Simulation summary

| formula | space group | functional | remark | net spin moment [μB per atom] |
|---|---|---|---|---|
| Bi24ZrSb7S48 | P1 | r²SCAN+rVV10 | - | 0.00 |
| In₂TeS₂ | No. 9 | r²SCAN+rVV10 | - | 0.00 |
| Ca₃Bi₄ | No. 63 | r²SCAN | - | 0.00 |
| HfSe₃ | No. 11 | HSE06+D3 | - | 0.00 |
| DyPdPb | No. 189 | r²SCAN | 4f moments left out | 0.00 |
| Bi2InS4 | R-3m | r²SCAN+rVV10 | - | 0.00 |
| CsAu₄Bi₁₂ | No. 204 | r²SCAN+rVV10 | - | 0.00 |
| Pb₁₆Zr₁₅MoO₄₈ | No. 1 | r²SCAN | the magnetic order is undecided | 0.03 |
| V20Si4C7P | Cmm2 | r²SCAN | - | 0.00 |
| Na₂SbBr₅ | No. 5 | r²SCAN+rVV10 | - | 0.00 |
| Er5Ge3C | P63/mcm | r²SCAN | 4f moments left out | 0.00 |
| AlGe | No. 58 | r²SCAN | - | 0.00 |
| Ti₂Ni₃Rh₃ | No. 47 | r²SCAN | - | 0.23 |
| Hg₈Zn₃MoTe₁₂ | No. 1 | r²SCAN+rVV10 | - | 0.00 |
| Ag2CuAsO4 | P1 | r²SCAN | - | 0.00 |
| ordered Sc₀.₅Al₀.₅N | No. 26 | r²SCAN | - | 0.00 |
| ordered Sr₃Sn₀.₁₂₅Ge₀.₈₇₅O₅ | No. 44 | r²SCANh | - | 0.00 |
| Zr₇SnMo₈O₃₂ | No. 82 | r²SCAN+U | - | 0.33 |
| Ni₃AlO₆ | No. 11 | r²SCAN | - | 0.00 |
| Rb2Zn5As4 | Cmcm | r²SCAN | - | 0.00 |
| Cu₂NiSnO₄ | No. 10 | r²SCAN | - | 0.00 |
| LiCo3Ga4 | Pmmm | r²SCAN | - | 0.00 |
| BiSc3S6 | C2/c | r²SCAN+rVV10 | - | 0.00 |
| Ag₂ZnSnSe₃S | No. 8 | HSE06+D3 | - | 0.00 |